Simulation summary

tetragonal Al3 Zr1 (space group I4/mmm, tetragonal) (DO₂₃, stretched along [100] with transverse and shear stresses relaxed) was studied in r2SCAN (remark: past the first instability in r2SCAN), where its min. Al-Al distance at max. stress (neighbors defined at zero strain) equals 2.81 Å, its length of the longest original Al–Al bond at the stress maximum equals 3.24 Å, its min. Zr-Al distance at max. stress (neighbors defined at zero strain) equals 2.75 Å and its d_max(Zr–Al) at peak stress over pairs that are neighbors at zero strain equals 3.30 Å. An O atom (bonded to 3 Ga; 2.71 Å from the defect) at an O vacancy holding one H (charge +1; as H on metal; the missing O was bonded to 3 Ga; nearest metals Ga at 1.9 Å, Ga at 2.1 Å, Ga at 2.1 Å, Ga at 3.0 Å and Ga at 3.2 Å) in amorphous form of Ga₂O₃ was studied in HSE06 on r2SCAN geometries (remark: such values missed their lab check; a learned potential made the glass), where its ¹⁷O quadrupolar coupling constant C_Q equals 6.55 MHz. The band of the bend of OH bonded to Hf and Si (mixed with the Si-O stretch of O bonded to Hf and Si; one mode per cell) at the reacting site after the step O-H* + O-Hf(OH)3* → (O)2Hf(OH)2* + H2O (earlier: HfCl4 binds at O-H and loses Cl as HCl, then H2O replaces the grafted group's Cl with OH, releasing HCl (three times)) on amorphous SiO2 with 4.1 OH per nm² (1.5 nm² cell) was studied in PBEsol (remark: such values missed their lab check in r2SCAN+rVV10; one small patch, and a learned potential made the glass; the product may have lower forms), where its harmonic frequency equals 978 cm⁻¹. Within r2SCAN+rVV10//rev-vdW-DF2, the elementary step Al(CH₃)₂Cl* → Al(CH₃)Cl* + CH₃* on CoAl(110) (Al/Co termination) precovered with 6.6 CO per nm² (surface cell area 0.91 nm²) (remark: the same calculation in rev-vdW-DF2 missed its lab check on clean surfaces' barriers; the saddle has no imaginary mode on a rigid slab; the layer rearranges into a higher form than its reference, and a lower one may exist; the slab's lower magnetic state isn't used; it binds differently on the clean surface) is found to have a change in transition-state energy from the clean surface, with both energies relative to the gas of 0.52 eV. Within transition-state theory on r2SCAN+rVV10, the reaction O-AlEt2* + H2O → O-AlEt(OH)* + C2H6 (co-reactant's ligand exchange; following O-H* + AlEt3 → O-AlEt2* + C2H6; the grafted Al is bonded to two O of the surface) on hydroxylated monoclinic HfO2(001), with 7.6 bridging OH per nm² (1.06 nm² cell) (remark: this method missed its lab check on barriers; the barrier may be largely the molecule's release from another site) is found to have a log10 of the barrier-crossing rate in s⁻¹ per vacant site from the gas phase at 300 °C and 1 Torr of 4.5, a log10 of the barrier-crossing rate in s⁻¹ per vacant site from the gas phase at 400 °C and 1 Torr of 4.0, a log10 k for the surface reaction of the adsorbed reactant (k in s⁻¹, 100 °C) of 3.6, a log10 k for the surface reaction of the adsorbed reactant (k in s⁻¹, 200 °C) of 5.3, a log10 k for the surface reaction of the adsorbed reactant (k in s⁻¹, 300 °C) of 6.4 and a log10 k for the surface reaction of the adsorbed reactant (k in s⁻¹, 400 °C) of 7.1. the gas-phase dissociative ionization e⁻ + ReO(NMe2) → ReO + NMe2⁺ (rearranged) + 2 e⁻ was studied in CCSD(T)//ωB97X-D3(BJ) (remark: not checked against measurements; some of this molecule's thresholds have a large triples correction; a ground state's spin is unsure; lacks the spin-orbit correction), where its thermochemical threshold at 0 K equals 9.63 eV. Within PBEsol, an isolated In atom on 2×1-reconstructed Si(100) with each dimer atom capped by one H (remark: the same calculation in r2SCAN+rVV10 missed its lab check on metal adatoms) is found to have an E_ad, free-atom reference (negative for exothermic adsorption) of -1.447 eV. Within G0W0@ωB97X-D3(BJ)//ωB97X-D3(BJ), gaseous SnMe3Et (name: ethyltrimethyltin) is found to have an ionisation energy of occupied level 1, counted from the highest, degenerate levels grouped of 9.5 eV.